compound; space group; case; functional; remark; result
ordered ZnHf0.5Ti0.5N2; Cc; -; r2SCAN meta-GGA; -; V/N 11.4 Å³/atom
ZnGa2O4; P4122; -; r2SCAN meta-GGA; -; theoretical VBM–CBM gap 2.42 eV
NiPdO2; I4122; temperature: 300; r2SCAN+U; without scattering by spins; "maximum directional κL at 300 K from the r2SCAN+U phonon Boltzmann transport equation 28.20 W/m·K; average lattice thermal conductivity of the isotopically pure crystal at 300 K (BTE, r2SCAN+U) 29.02 W/m·K; a-axis lattice thermal conductivity κ_lat at 300 K (r2SCAN+U, phonon BTE) 28.20 W/m·K; r2SCAN+U phonon thermal conductivity in the b direction at 300 K from the Boltzmann transport equation 28.20 W/m·K; c-axis lattice thermal conductivity at 300 K from the Boltzmann transport equation with r2SCAN+U 26.79 W/m·K"
Ba3Al6Ge2O16; P1; temperature: 300; Boltzmann equation in PET-MAD, on a structure that the potential relaxed and DFT didn't; -; "direction-averaged lattice thermal conductivity at 300 K from the phonon BTE with a machine-learning interatomic potential 1.54 W/m·K; κL along the highest-κL direction (BTE, MLIP, 300 K) 2.02 W/m·K; lattice thermal conductivity along the least conductive direction at 300 K (BTE, machine-learned potential) 1.23 W/m·K; ratio of κL along the most conductive direction to that along the least conductive at 300 K (Boltzmann transport, ML interatomic potential) 1.64; average lattice thermal conductivity without isotope scattering at 300 K from the Boltzmann transport equation with a machine-learned interatomic potential 1.54 W/m·K; average phonon linewidth-to-frequency ratio at 300 K from the Boltzmann transport equation with a machine-learned interatomic potential 3.42 %"
digallium pentatelluride (Ga2Te5); I4/m; temperature: 600, bands: hse06, carriers: holes, doping: 19; perturbation theory (r2SCAN); -; ε∞ used in AMSET 13.1
CdInPS; Pmn21; -; r2SCAN meta-GGA; -; theoretical VBM–CBM gap 1.20 eV
Sc7Hf2TaN10; P2/m; (10-3) surface; r2SCAN meta-GGA; -; E_vac − EF 2.04 eV
CsAlS2; C2/c; -; DD-r2SCANH with spin-orbit coupling; -; theoretical VBM–CBM gap 5.36 eV